tetragonal HfSiO4 (space group I41/amd, No. 141), antisite Si on the Hf sublattice (Si_Hf), total magnetic moment 1 μB for q = -1 and 0 μB for q = -2
functional: HSE06 + one-dimensional multiphonon theory
remark: the repulsion is overstated; such values missed their lab check badly, and real capture can be far faster
direct multiphonon capture cross-section at 300 K (electron capture at charge -1): 9.2e-20 cm²
direct multiphonon capture cross-section at 150 K (electron capture at charge -1): 5.1e-21 cm²
direct multiphonon capture cross-section at 450 K (electron capture at charge -1): 3.5e-19 cm²
direct multiphonon capture coefficient at 300 K (electron capture at charge -1): 4.3e-13 cm³/s
activation energy of the capture cross-section near 300 K (electron capture at charge -1): 0.09 eV

gaseous SiF2(NHMe), name: difluoro(methylamido)silicon
functional: G0W0@ωB97X-D3(BJ)//ωB97X-D3(BJ)
remark: not checked against measurements
binding energy of occupied level 13 (counted from the highest, with levels of like energy grouped): 22.7 eV
binding energy of occupied level 14 (counted from the highest, with levels of like energy grouped): 28.1 eV
binding energy of occupied level 15 (counted from the highest, with levels of like energy grouped): 37.2 eV

c-[C(CH2CH3)CH2CH2CHCH] adsorbed on Ni2Al3(10-11) with Al termination
functional: optB88-vdW//rev-vdW-DF2
remark: the same calculation in rev-vdW-DF2 missed its lab check
formation energy (against CH4(g) and H2(g)): 4.55 eV

sphalerite-type ZnS(110) with one H2S for each top-layer Zn, one third of them dissociated into SH and H, C atom (in C5H16NSi, which has no bond to the surface; bonded to 3 H and Si; one of 3 alike) of reacted SiMe3(NMe2) (turned into C5H16NSi (with H from the slab, with no bond to the surface)), adsorbate coverage of 0.82 per nm²
functional: r2SCAN ΔSCF on r2SCAN+rVV10 geometries
remark: its lab check passed, but had no case like this; the surface is metastable, as it has a lower form; other products may be lower
core-level C 1s binding energy (from the vacuum level of the adsorbate-free surface, calibrated to one measured line): 290.48 eV

amorphous InGaZnO4 (cooled at 270 K/ps), O atom (bonded to 1 In, 2 Ga and 1 Zn; 2.83 Å from the defect) at an O vacancy with one H 3.6 Å away (charge -1; as H on metal; the missing O was bonded to 2 In and 1 Ga; the metals nearest to the vacant site are Zn at 1.5 Å, In at 1.9 Å, Zn at 2.1 Å, Zn at 2.6 Å and Ga at 3.0 Å)
functional: HSE06 on r2SCAN geometries
remark: such values missed their lab check; a learned potential made the glass; metals trap two of the electrons, and in HSE06 such forms are almost never as stable as charge +1; includes a lasting rearrangement of the glass
quadrupole coupling C_Q of ¹⁷O: -3.23 MHz

a-In-Zn-O (cation ratio In:Zn = 1:5), Zn atom (bonded to 4 O at 1.93 to 2.00 Å), sample 3, generated by quenching, no defect introduced
functional: r2SCAN
remark: such values missed their lab check; a learned potential made the glass
quadrupole coupling C_Q of ⁶⁷Zn: 9.9 MHz
field-gradient asymmetry η: 0.52

initially bare NbN(100), after replacing 2.6 N per nm² by 3 F each, 0.78 nm² cell
functional: r2SCAN+rVV10
mean Bader charge before the modification (surface Nb bonded to 1 F of the added atoms): 1.81 e
mean Bader charge after the modification (surface Nb bonded to 1 F of the added atoms): 2.04 e
mean length of the intact back bonds to N before the modification (surface Nb bonded to 1 F of the added atoms): 2.186 Å
mean length of the intact back bonds to N after the modification (surface Nb bonded to 1 F of the added atoms): 2.203 Å

Sc-doped monoclinic ZrO2 (P21/c) with Sc on 12.5% of cation sites and charge-compensating vacancies on 3.12% of O sites, epitaxial constraint: polar phase (111), biaxial strain +2%, orientation of lowest energy for this phase, 1 SQS, Zr28Sc4O62
functional: HSE06 on r2SCAN+rVV10 geometries
remark: not checked against measurements
calculated band gap (counting any defect levels): 5.08 eV

amorphous indium gallium zinc oxide with an atomic ratio of In:Ga:Zn = 5:1:6, Zn atom (bonded to 4 O; 3.34 Å from the defect) at an O vacancy (charge +2; the missing O was bonded to 3 In; nearest metals In at 2.1 Å, In at 2.3 Å, In at 2.4 Å, In at 3.0 Å and In at 3.2 Å)
functional: r2SCAN
remark: not checked against measurements; a learned potential made the glass; without the cell's charged background, about 0.2 eV higher per unit of positive charge; with the core hole its sign may differ
initial-state Zn 1s binding-energy shift (relative to its element's mean in the defect-free film): 0.13 eV
initial-state Zn 1s binding-energy shift (relative to the same atom without the defect): 0.04 eV

clean Si(100) (p(2×2), buckled dimers), one impact of a neutral 5 eV F atom, at normal incidence, lateral offsets 1.79 Å from Si at the top and 0.84 Å from Si 1.4 Å down from the top, surface at 0 K
functional: PBEsol on r2SCAN geometries
remark: not checked against measurements; one trajectory, not a mean; too near zero to tell its sign
lasting energy change (of the relaxed slab holding the F and whatever left it, at rest, over the untouched slab and the free projectile): -1.48 eV

Ag at the coincidence interface of Mo(110) with β-Si3N4(0001), one solute atom per 1.05 nm², matched at 15:2 surface cells, rotated by 19.5°, Si3N4 strained by 3.6% and 1.5%
functional: r2SCAN
remark: this method missed its lab check; an idealized interface, with no sites tried inside the Si3N4; the fracture surfaces are metastable; the parted face has a broken bond, near which the guest sits; includes a transfer of charge that parted faces wouldn't have
Rice-Wang change in the work of separation per solute atom (negative if embrittling) (solute on the Si3N4 fracture surface): -0.75 eV
change in the work of separation per area (solute on the Si3N4 fracture surface): -0.11 J/m²

chlorine adatom on Si-terminated NiSi2(111) bearing 15.6 preadsorbed Si atoms per square nanometre, surface cell area 1.15 nm²
functional: optB88-vdW//rev-vdW-DF2
remark: the same calculation in rev-vdW-DF2 missed its lab check on clean surfaces
adsorption energy (negative if bound): -3.42 eV
change in adsorption energy from the clean surface (positive if weaker): 0.15 eV

amorphous Ga2O3, O atom (bonded to 3 Ga; 3.22 Å from the defect) at an O vacancy holding one H (charge -1; as H on metal; the missing O was bonded to 3 Ga; nearest metals Ga at 1.7 Å, Ga at 1.7 Å, Ga at 2.0 Å, Ga at 3.3 Å and Ga at 3.3 Å)
functional: LAK on r2SCAN geometries
remark: such values missed their lab check; a learned potential made the glass; metals trap two of the electrons
quadrupole coupling C_Q of ¹⁷O: 3.72 MHz

CuAu-type InGaAs2, pair made of an As-site vacancy and a Be atom occupying a Ga lattice site (V_As–Be_Ga), In and Ga in alternate (001) planes (the real alloy is mostly random), charge 0, Cs symmetry, local vibrational mode: the highest of 3, mainly a stretch of As-Be
functional: HSE06 at r2SCAN's lattice
harmonic wavenumber (64-site cell, one k-point): 541 cm-1

normal Ge-Ge bond close to the Ge(001)/GeO2 interface in model 2, 0.0 Å into the Ge from interface 1, total charge 0, reaction: Ge-Ge + H2O → Ge-OH + H-Ge
functional: HSE06
remark: one path at one site in one model; the bonds that change differ from those named; not checked against measurements
forward barrier: 1.85 eV
reverse barrier: 1.08 eV
reaction energy (final less initial state): 0.78 eV

C2H4 adsorbed at the bare (100) facet of MgO, 0.71 intact molecules per nm²
functional: HSE06-D3//r2SCAN+rVV10
adsorption energy (negative if bound): -0.41 eV

a-In-Ga-O (cation ratio In:Ga = 3:1), O atom (bonded to 2 In and 1 Ga at 1.82 to 2.13 Å), sample 7, generated by quenching, no defect introduced
functional: HSE06 on r2SCAN geometries
remark: such values missed their lab check; a learned potential made the glass
quadrupole coupling C_Q of ¹⁷O: 5.62 MHz

wurtzite AlN (space group P63mc, No. 186), pair made of an Al-site vacancy and a Sc atom occupying an Al lattice site (V_Al–Sc_Al), -2 charge state, S = 1/2, symmetry close to C1
functional: DD-PBE0 on HSE06 geometries
net spin on all the Al atoms: 0.01 electrons
net spin on all the N atoms: 0.99 electrons
net spin on all the Sc atoms: 0.00 electrons

aqueous cleavage of the Si-O bond of SiF-O at a corner of the cube Si8O12, whose other corners bear H (a cluster model of SiO2) by HF, 3 added explicit waters, c(etchant) = 1 mol/L, along the associative path
functional: PBE0-D3(BJ)/SMD//B3LYP-D4
remark: this method missed its lab check
Gibbs energy of the product complex relative to the separated reactants (25 °C): 28.6 kJ/mol

a-Ga-Zn-O (cation ratio Ga:Zn = 1:1), O atom (bonded to 2 Ga and 1 Zn; 2.62 Å from the defect) at interstitial H (charge -1; as a hydroxyl; nearest metals Zn at 2.5 Å, Zn at 2.6 Å, Zn at 3.0 Å, Ga at 3.0 Å and Zn at 3.2 Å)
functional: LAK on r2SCAN geometries
remark: such values missed their lab check; a learned potential made the glass; metals trap two of the electrons
quadrupole coupling C_Q of ¹⁷O: 4.77 MHz

Hf0.5Zr0.5O2:Er (Pca2₁, 6.25% cation-site substitution, 1.56% of O sites vacant for charge balance), Hf15Zr15Er2O63 SQS (one configuration), (001) film strained biaxially by 0%, collective polarization reversal, anions crossing the cation planes, Pbcm-mediated
functional: PBEsol
remark: the same calculation in r2SCAN+rVV10 missed its lab check; real films switch at far lower fields
intrinsic coercive field from the path's steepest slope (forward): 17.9 MV/cm
intrinsic coercive field from the path's steepest slope (backward): 16.9 MV/cm

amorphous HfO2 with 6.7 OH per nm², reaction O-ZrCl3* + H2O → O-ZrCl2(OH)* + HCl (co-reactant's ligand exchange; following O-H* + ZrCl4 → O-ZrCl3* + HCl; the grafted Zr is bonded to one O and one OH of the surface), 1.19 nm² cell
functional: r2SCAN+rVV10
remark: not checked against measurements; one patch of a glass that a learned potential made
reaction energy (from the separated reactants to the separated products): 0.41 eV
reaction energy (from the separated reactants to the separated products, at the best site found): 0.00 eV
reaction energy (from the separated reactants to the adsorbed products, before desorption): -0.04 eV
desorption energy of the gaseous product: 0.45 eV

Ni(iPr-dad)2 adsorbed on Ni/Si-terminated NiSi(111) precovered with 2.6 Si per nm², 1.54 nm² cell, iPr-dad: 1,4-diisopropyl-1,4-diazabutadiene
functional: r2SCAN+rVV10//rev-vdW-DF2
remark: the same calculation in rev-vdW-DF2 missed its lab check on clean surfaces; it binds differently on the clean surface
change in adsorption energy from the clean surface (positive if weaker): 0.29 eV

rutile GeO2, N atom occupying an O lattice site (N_O), net spin moment: 0 μB for charge +5, 1 μB for charge +4, metastable defect configuration for charge +5
functional: HSE06
remark: it has rearranged away from the named sites; the same atoms are lower as another defect; an unsure charge correction
mass-weighted displacement ΔQ between the charge states (+5/+4): 2.73 amu^½ Å
largest displacement of an atom between the charge states (+5/+4): 0.29 Å

RuAl (space group Pm-3m), randomly placed W atoms on Al sites, 6.1 per 100 lattice sites, or 12% of the Al sites
functional: PBEsol
density of states at the Fermi level: 0.65 states/(eV atom)

wet-etch step in which aqueous F⁻ breaks the Ta-O bond of the Ta2O5 cluster model TaO(OH)2-OTaO(OH)2, pathway with the entering group first bound to the metal, at 1 M etchant with 2 more explicit waters
functional: LC-ωPBE-D3(BJ)/SMD//B3LYP-D4
remark: this method missed its lab check; the change with temperature is unreliable; rough, as its top isn't a saddle; the metal has fewer neighbors than in many solids, so may react far more easily than its film; the metal may hold too few waters; ωB97M-V's barriers on metals are below measured ones; forms with a further bridge, which can be much lower, were left out
log10 of the Eyring rate per bond in s⁻¹ (80 °C, 1 mol/L of etchant): 6.9

[Ta(C3H4O3)(OH)4]⁻ dissolved in water, octahedral, singlet, ligand bound by 1 alcohol O and 1 carboxyl O; ligand, in any protonation state: L-lactate
functional: ωB97M-V/SMD//B3LYP-D4 with 12 explicit outer waters
total intrinsic atomic orbital charge on the outer waters: -0.32 e

surface reaction BH3(ads) + I(ads) → BH2(ads) + HI(ads) on Mo(321) bearing 6.3 preadsorbed I per nm², surface cell area 1.11 nm²
functional: r2SCAN+rVV10//rev-vdW-DF2
remark: the same calculation in rev-vdW-DF2 missed its lab check on clean surfaces' barriers; the barrier may be too high, as the path starts above the reactants' lowest state; the layer rearranges into a higher form than its reference, and a lower one may exist
activation barrier from the separately adsorbed reactants: 2.43 eV
energy of the transition state less that on the clean surface, both relative to the gas: 1.31 eV

wurtzite ZnO (space group P63mc), Pd on Zn's site, charge +2, spin 1, about C3v symmetry, nucleus: Zn with 4 O at 1.92 to 2.06 Å, 3.02 Å from the atom with the most spin, mean of 3 alike
functional: PBEsol on HSE06 geometries
remark: the isotropic part lacks core polarization
isotropic ⁶⁷Zn hyperfine coupling a: -2.91 MHz
axial ⁶⁷Zn hyperfine coupling b (A∥ = a + 2b): 0.04 MHz

surface reaction H2(a) → 2 H(a) on ruthenium (10-15) precovered with 2.4 Me-amd per square nanometre, 1.69 nm² cell, Me-amd: N,N'-dimethylacetamidinate
functional: RPBE//rev-vdW-DF2
remark: not checked against measurements; an adsorbed state may be short-lived; it may split as it lands
reaction energy (each species adsorbed separately): -0.72 eV

the reaction CHNH* → HCN* + H* on Al-terminated D023-ZrAl3(110)
functional: harmonic transition-state theory on r2SCAN+rVV10//rev-vdW-DF2
remark: the same calculation in rev-vdW-DF2 missed its lab check on barriers
log10 of the forward rate constant in s⁻¹ (200 °C): 1.1
log10 of the forward rate constant in s⁻¹ (300 °C): 3.3
log10 of the forward rate constant in s⁻¹ (400 °C): 4.8
log10 of the backward rate constant in s⁻¹ (300 °C, per site at unit coverages): 3.4

interstitially incorporated O close to where the SiO2 film meets the 4H-SiC(11-20) substrate, 1.7 Å into the 4H-SiC from interface 2, bonded to 3 Si at charge +2, bonded to 1 C + 1 Si at charge -2
functional: TASK
remark: one site in one model; includes a wider rearrangement of the stack; the defect moves or rebonds away from this site; the same calculation in HSE06 missed its lab check
effective correlation energy U (charge 0): 2.32 eV